DFT results

tetragonal Al3 La2 Ni4 Si1 [P4̄m2], lattice fixed to that of La₂Pd₄Al₃Si by DFT-HSE06 → computed band gap 0.00 eV
L12-ordered Fe₃Pt, +0.5% biaxial strain parallel to (111) by OFR2 → computed band gap 0.00 eV
orthorhombic ordered In₀.₇₅Ga₀.₂₅As₀.₅Sb₀.₅ [Fmm2] by mBJ → computed band gap 0.32 eV
orthorhombic Cs1 Te5 U1 Zr1 [Pmma], applied [001]–[010] shear of +2.25% by HISS → computed band gap 0.00 eV
orthorhombic ordered Sc₀.₂₅Ga₀.₅In₀.₂₅N [Pmm2] by PBE0 → computed band gap 3.12 eV
tetragonal Mg2 P2 Sr1 [I4/mmm], lattice fixed to that of BaMg₂P₂ by TASK → computed band gap 1.74 eV
orthorhombic Fe2 Ru1 Sc3 Si3 [Amm2], -2.4% biaxial strain parallel to (001) by PBEsol+DMFT → computed band gap 0.00 eV
CS2 [P42/mnm], at 1.5 GPa by r2SCAN+rVV10 → computed band gap 2.59 eV